Compound & Case & Method & Remark & Result \\
\hline
the reaction Ir(acac)(CO)2* → Ir(CH3C(O)CC(CH3)O)(CO)2* + H* on Ir(111) precovered with 5.6 NH per nm² & 1.61 nm² cell, acac: acetylacetonate & RPBE//rev-vdW-DF2 & the layer has a lower arrangement that the search missed; the barrier may be far too high, as the path may not begin at the reactant's lowest pose; the layer rearranges into a higher form than its reference, and a lower one may exist; the search may have missed a lower arrangement of the layer & activation energy (E_a) relative to the adsorbed reactant state 1.87 eV; transition-state energy relative to the gas-phase reactant 1.78 eV \\
reaction Ti(N(CH3)2)3(Cp)* → Ti(cyclo[CCHCHCHCH])(N(CH3)2)3* + H* on N/Ti-terminated TiN(100) & - & r2SCAN+rVV10//rev-vdW-DF2 & the same calculation in rev-vdW-DF2 missed its lab check & activation energy (E_a) relative to the adsorbed reactant state 1.23 eV \\
TaF5(ads) → TaF4(ads) + F(ads) on Al-terminated Al3Ta(110), CH3-precovered at 7.2 nm⁻² & surface cell area 1.4 nm² & optB88-vdW//rev-vdW-DF2 & the same calculation in rev-vdW-DF2 missed its lab check on clean surfaces' barriers; an adsorbed state may be short-lived; the layer has a lower arrangement that the search missed; the saddle has no imaginary mode on a rigid slab; the layer rearranges into a lower form than its reference & activation energy (E_a) relative to the adsorbed reactant state 0.32 eV \\
dissociation of adsorbed AlI3 into adsorbed AlI2 and I on CH2CHCH2-precovered Al/Ni-terminated NiAl(110) (3.2 CH2CHCH2/nm²) & surface cell area 0.94 nm² & optB88-vdW//rev-vdW-DF2 & the same calculation in rev-vdW-DF2 missed its lab check on clean surfaces' barriers; the layer rearranges into a higher form than its reference, and a lower one may exist; the surface itself rearranges & activation energy (E_a) relative to the adsorbed reactant state 0.39 eV \\
the reaction CH3CH(CH3)OH* → CH3C(CH3)OH* + H* on Rh(111) precovered with 1.9 (Cp) per nm² & 1.57 nm² cell & RPBE//rev-vdW-DF2 & the reactant is unbound in this method, so this means little & activation energy (E_a) relative to the adsorbed reactant state 1.03 eV \\
SiHCl3* → SiCl3* + H* on Si-terminated tetragonal MoSi2(112) with 16.9 preadsorbed Si atoms/nm² & surface cell area 1.24 nm² & optB88-vdW//rev-vdW-DF2 & the same calculation in rev-vdW-DF2 missed its lab check on clean surfaces' barriers; the surface itself rearranges; the layer rearranges into a lower form than its reference; the layer has a lower arrangement that the search missed; counts from the reactant's rearranged layer & activation energy (E_a) relative to the adsorbed reactant state 0.36 eV \\
C2H4* → CH2CH* + H* on Al/Cu-terminated θ-CuAl2(101) & - & optB88-vdW//rev-vdW-DF2 & the same calculation in rev-vdW-DF2 missed its lab check & activation energy (E_a) relative to the adsorbed reactant state 1.27 eV; transition-state energy relative to the gas-phase reactant 0.71 eV \\
the reaction SiH3Br* → SiH2Br* + H* on Si-terminated HfSi(210) (axes b < c < a) & - & optB88-vdW//rev-vdW-DF2 & the same calculation in rev-vdW-DF2 missed its lab check; it probably has a faster way to split & activation energy (E_a) relative to the adsorbed reactant state 0.32 eV; transition-state energy relative to the gas-phase reactant -1.35 eV \\